Simulation summary

When MgAl2O4 spinel (absolute temperature 300 K) is calculated with r²SCAN, the phonon frequency below which 50% of the heat is carried is 129 1/cm and the phonon frequency below which 90% of the heat is carried is 369 1/cm.
When MgHfIrAl (F-43m) (absolute temperature 600 K) is calculated with r²SCAN, the phonon frequency below which 50% of the heat is carried is 65 1/cm and the phonon frequency below which 90% of the heat is carried is 116 1/cm.
We ran r²SCAN on ScRhF6 (R-3) (absolute temperature 300 K) and found that its phonon frequency below which 50% of the heat is carried is 68 1/cm and its phonon frequency below which 90% of the heat is carried is 259 1/cm.
When La3BeSbS7 (P63) (absolute temperature 600 K) is calculated with r²SCAN, the phonon frequency below which 50% of the heat is carried is 33 1/cm and the phonon frequency below which 90% of the heat is carried is 94 1/cm.
We ran r²SCAN on Cs3AuSi4 (Pmmn) (absolute temperature 300 K) and found that its phonon frequency below which 50% of the heat is carried is 24 1/cm and its phonon frequency below which 90% of the heat is carried is 86 1/cm.
We ran r²SCAN on magnesite (MgCO3) (R-3c) (at 300 K) and found that its phonon frequency below which 50% of the heat is carried is 157 1/cm and its phonon frequency below which 90% of the heat is carried is 276 1/cm.
When AuSc3O6 (P-1) (absolute temperature 600 K) is calculated with r²SCAN, the phonon frequency below which 50% of the heat is carried is 72 1/cm and the phonon frequency below which 90% of the heat is carried is 336 1/cm.
When MgZn7Se8 (F-43m) (at 600 K) is calculated with r²SCAN, the phonon frequency below which 50% of the heat is carried is 41 1/cm and the phonon frequency below which 90% of the heat is carried is 89 1/cm.
We ran r²SCAN on La2Pd2O5 (P42/m) (at 300 K) and found that its phonon frequency below which 50% of the heat is carried is 53 1/cm and its phonon frequency below which 90% of the heat is carried is 150 1/cm.
When Ca2RuH6 (Fm-3m) (at 300 K) is calculated with r²SCAN, the phonon frequency below which 50% of the heat is carried is 107 1/cm and the phonon frequency below which 90% of the heat is carried is 181 1/cm.
When Ba2Gd(CO3)2F3 (Pbcn) (absolute temperature 300 K) is calculated with r²SCAN, the phonon frequency below which 50% of the heat is carried is 39 1/cm and the phonon frequency below which 90% of the heat is carried is 92 1/cm.
When TbN (Fm-3m) (at 600 K) is calculated with r²SCAN, the phonon frequency below which 50% of the heat is carried is 115 1/cm and the phonon frequency below which 90% of the heat is carried is 340 1/cm.